Simulation summary

- BaTe2O6 (Cmcm), (110) surface: r2SCAN meta-GGA valence band maximum below the vacuum level 6.04 eV
- C₆N₁₆ (P6₃/m), (101̄1) facet: r2SCAN meta-GGA valence band maximum below the vacuum level 6.76 eV
- zircon-type ScAsO4 (I41/amd), (100) surface: r2SCAN meta-GGA valence band maximum below the vacuum level 8.03 eV
- CuAlTe₂ (I4̄2d), (110) facet: r²SCAN+rVV10 valence band maximum below the vacuum level 5.19 eV
- Ga₂SiTe (I4̄2d), (110) facet: r2SCAN meta-GGA valence band maximum below the vacuum level 4.97 eV
- K₄RuO₅ (C2), (001) facet: r2SCAN meta-GGA valence band maximum below the vacuum level 1.92 eV
- SbCl₅ (P6₃/mmc), (101̄0) facet: r²SCAN+rVV10 valence band maximum below the vacuum level 7.91 eV
- orthorhombic PdS₂, (001) facet: r²SCAN+rVV10 valence band maximum below the vacuum level 5.07 eV
- SrGa12O19 (P63mc), (10-10) surface: r2SCAN meta-GGA valence band maximum below the vacuum level 5.13 eV
- Tl2PdSe2 (Pbam), (010) surface: r2SCAN meta-GGA valence band maximum below the vacuum level 4.44 eV
- Ca₂CdO₃ (P3̄m1), (101̄2) facet: r2SCAN meta-GGA valence band maximum below the vacuum level 4.49 eV
- BaHfS3 (Pnma), (100) surface: r²SCAN+rVV10 valence band maximum below the vacuum level 6.15 eV